Ti2TaNi2PdGe3 (Amm2, no. 38), +1.5% biaxial strain parallel to (001) by DFT (PBEsol) → volume 14.4 Å³ per atom
CrZrN2Cl (F222, no. 22), in the VZrN2Cl lattice by DFT (PBEsol) → mean distance to the nearest neighbour 2.041 Å, mean distance from the Cr site to its 2 nearest neighbours 1.858 Å
ordered AlP0.5As0.5 (P3m1, no. 156), in the Ga2PAs lattice by GFN1-xTB (tight binding) → bulk modulus 46 GPa
wurtzite aluminum monophosphide (P63mc, no. 186), in the GaP lattice by GW (G0W0@PBE) → theoretical band gap 2.79 eV [measured: unstrained AlP (F-43m): band gap 2.45 eV (300 K)]
trigonal barium silicide, +4.5% shear, axes [11-20] and [0001] by DFT (PBE) → lowest optical phonon at the zone centre (negative if imaginary) 118.2 cm⁻¹
HgSnSTe (P4/mmm), at 1.5 GPa by DFT (PBE) → density of states within about 0.2 eV of the Fermi level 0.384 states/eV per atom, mean Fermi velocity 6.783 10⁵ m/s
Ti2TaMoSi4 (Pmm2) by AM05 (remark: doubtful: it includes the strain energy of another functional's geometry) → energy of formation -0.49 eV per atom
Ga2AlP2N (P3m1, no. 156), -1% biaxial strain parallel to (11-20) by MACE-MPA-0+D3(BJ) (machine-learned potential) → energy relative to the unstrained cell 1.943 meV/atom, mean in-plane stress, positive in tension -1.853 GPa